Calculated properties

r²SCAN ΔSCF on r²SCAN+rVV10 geometries predicts that an O atom (in O4Ru; bonded to Ru, and to C of the surface) of reacted RuO4 (turned into CH3O4Ru (with CH3 from the slab, on Si)) on amorphous SiO2 with 2.1 OSiMe3 and 2.1 OH per nm² (at a coverage of 0.69/nm²) (remark: its lab check passed, but had no case like this; one small patch, and a learned potential made the glass; the surface is metastable, as it has a lower form; other products may be lower) has a core-level O 1s binding energy (from the vacuum level of the adsorbate-free surface, calibrated to one measured line) of 536.98 eV, a core-level O 1s binding-energy shift (relative to the substrate's own line) of -0.60 eV, an initial-state part of the O 1s shift (relative to the substrate's own line) of 0.48 eV and a final-state (screening) part of the O 1s shift (relative to the substrate's own line) of -1.08 eV.